ordered Ga0.5Al0.5Cl2 (P2_1/c), S_Cl (site 2 of 4), 1-in-16 replacement by B1WC -> calculated maximum bandgap in the neighbourhood of the Fermi energy 2.539 eV, calculated occupied-unoccupied gap 1.636 eV, total magnetic moment per cell 1 μB, maximum site-projected spin moment 0.350 μB